DFT results

Compound	Space group	System	Theory	Remark	Migration energy E_m within the (100) plane excluding ZPE [eV]	Diffusion barrier in the (100) plane with r2SCAN zero-point correction [eV]
MoN	Pnma	P migration by the interstitial mechanism, at rest P takes a site of N and pushes that atom out	r2SCAN+rVV10 on rescaled r2SCAN geometries	not checked against measurements; the small cell strains the interstitial, raising its energy; the small cell strains the saddle, raising its energy; a lower path may have been missed; reaching this path from the most stable site may cost more	3.29	3.27